Simulation summary

NiMgSi in P4/nmm
functional: WC
B0: 98 GPa

Ta2CdO6 in C2/m
functional: MACE-MPA-0 (machine-learned potential)
B0: 103 GPa

TiP2S6 in R3
functional: PET-MAD-S 1.6+D3(BJ) (machine-learned potential)
B0: 23 GPa

Ge3Sn3Pb2 in C2
functional: SevenNet-l3i5 (machine-learned potential)
B0: 40 GPa